Computed values

[PBEsol on rescaled r2SCAN geometries] tungsten in Im-3m, free-standing (110) slab, 0.67 nm thick,, thickness: 3 atomic layers, top-side adsorbate: ordered F at 7 atoms/nm², temperature: 300 K, transport direction: [001] (remark: not checked against measurements): ballistic conductance per width (Fermi level shifted by -0.2 eV) = 11.3 G₀/nm, ballistic conductance per width (Fermi level shifted by -0.1 eV) = 9.58 G₀/nm, ballistic conductance per width (Fermi level shifted by +0.1 eV) = 8.94 G₀/nm, ballistic conductance per width (Fermi level shifted by +0.2 eV) = 9.48 G₀/nm
[ωB97M-V//ωB97X-D3(BJ)] gaseous Fe(C4H6)(CO)2⁻, anion of: (butadiene)dicarbonyliron: ground-state spin multiplicity = 2
[PBEsol ΔSCF on r2SCAN+rVV10 geometries] α-quartz SiO₂(0001) with a geminal silanol density of 9.7 nm⁻², C atom (in C12H33N4Zr; bonded to 3 H and C; C-C 1.51 Å) of reacted Zr(NEtMe)4 (turned into C12H33N4Zr (with H from the slab, on O)), surface coverage 0.70 nm⁻² (remark: its lab check passed, but had no case like this; other products may be lower): core-level C 1s binding energy (from the vacuum level of the adsorbate-free surface, calibrated to one measured line) = 290.63 eV
[PW6B95-D3(BJ)//ωB97X-D3(BJ)] bimolecular gas-phase abstraction step CH₃ + WCl₆ → CH₃Cl + WCl₅ (remark: the same calculation in ωB97M-V missed its lab check on transition metals' reaction enthalpies; strong spin-orbit coupling is left out): reaction enthalpy at 298 K = -134.1 kJ/mol
[unimolecular rate theory on PBE0-D3(BJ)] gaseous Zn(C2H5)(hfac), 10 Pa in 100 Pa of N2, hfac: hexafluoroacetylacetonate (remark: the same calculation in ωB97M-V missed its lab check on main-group rates): log10 of the total one-step unimolecular decomposition rate in s⁻¹ (100 °C) = -15.2, log10 of the total one-step unimolecular decomposition rate in s⁻¹ (200 °C) = -9.3, log10 of the total one-step unimolecular decomposition rate in s⁻¹ (300 °C) = -5.1, log10 of the total one-step unimolecular decomposition rate in s⁻¹ (400 °C) = -1.6, temperature at which the total one-step unimolecular decomposition rate reaches 0.01 s⁻¹ = 385 °C
[HSE06] diamond cubic silicon, Li-Zn pair (Liᵢ–Zn_Si), most stable configuration of each charge state: transition level above the valence band top at a hydrostatic volume change of -1.5% (0/-1) = 0.240 eV, transition level above the valence band top at a hydrostatic volume change of +1.5% (0/-1) = 0.255 eV, transition level above the valence band top at -2% biaxial strain in the (001) plane in the most favourable orientation (0/-1) = 0.210 eV, transition level above the valence band top at +2% biaxial strain in the (001) plane in the most favourable orientation (0/-1) = 0.148 eV, transition level above the valence band top at -1% strain under uniaxial stress along [110] in the most favourable orientation (0/-1) = 0.218 eV, transition level above the valence band top at +1% strain under uniaxial stress along [110] in the most favourable orientation (0/-1) = 0.233 eV
[B2GP-PLYP-D3(BJ)//ωB97X-D3(BJ)] gas-phase dissociative ionization e⁻ + ZrCpH3 → ZrH3⁺ + Cp + 2 e⁻ (remark: not checked against measurements): thermochemical threshold energy at 0 K = 12.29 eV
[r2SCAN+rVV10] one H2 molecule on free-standing monolayer h-BN with a single N vacancy, the relaxed defect's two sides differ, and one is called the upper, dissociated and chemisorbed (remark: one such state, which may not be the lowest): theoretical gap between the filled and empty levels at Γ (in a periodic sheet of 71 atoms) = 2.12 eV